Simulation summary

Al2Co3Cu3 [Fmmm] by MACE-MPA-0 (machine-learned potential) -> formation energy -0.17 eV/atom